Simulation summary

anti-NiAs-type niobium nitride, ion: N, by: vacancy, directions: 1 by r2SCAN (on a learned potential's structures, which DFT didn't relax again where its forces were small, with any size correction from that potential's own relaxations) => migration energy for vacancy-mediated N diffusion along the most favorable pathway 3.46 eV